{"formula": "NiK₂Se₂", "sg": "Ibam", "xc": "DFT (r2SCAN)", "largest atom-resolved magnetic moment [μB]": 1.32, "magnetization [T]": 0.00}
{"formula": "Ni₂Co₃La", "sg": "P6/mmm", "xc": "DFT (r2SCAN)", "remark": "the magnetic order is undecided", "largest atom-resolved magnetic moment [μB]": 1.80, "magnetization [T]": 0.69, "magnitude of the spin polarisation of the Fermi-level density of states [%]": 65, "ferromagnetic stabilization energy relative to the lowest competing magnetic order [meV per magnetic atom]": 1}